GaTaO4 (Pna21), (100) surface, 8.4 Å film / DFT (r2SCAN) / IP 7.4 eV
barium zincate (Cmcm, #63), V_Zn (q = 0), 32-atom supercell, referenced to the pure elements / DFT-PBEsol (remark: doubtful) / ΔEf 4.4 eV
barium tantalum oxide (Ba₅Ta₄O₁₅) (P3̄m1, #164), Gd_Ba (site 1 of 3), 1 out of 5 / DFT (r2SCAN) (remark: doubtful) / net spin magnetic moment per cell 6.75 Bohr magnetons / maximum atom-resolved spin moment 6.851 Bohr magnetons
Ti-W-Co-Pt compound TiWCoPt (Pmmm, #47), Ta_Ti, 1 out of 8 / r²SCAN+SOC (remark: doubtful: it includes the strain energy of another functional's geometry) / substitutional energy 0.3 eV